compound & space group & system & theory & remark & substitution energy [eV] \\
\hline
Nb3Sb & Pm-3n & As substituting for Sb, 1 in 8 & PET-MAD-S 1.6 (machine-learned potential) & - & -0.22 \\
hexagonal close-packed Al & - & Bi substitutional, 1/48 substitution & MACE-MPA-0 (machine-learned potential) & - & 1.50 \\
Si4C3Ge & P-43m & P substituting for Si, 1 in 32 & DFT (r2SCAN) & doubtful & 0.42 \\
WMoSe2S2 & P3m1 & Bi substituting for Se (next to 3 W), 1 in 8 & PBE+D3(BJ) & - & 2.41 \\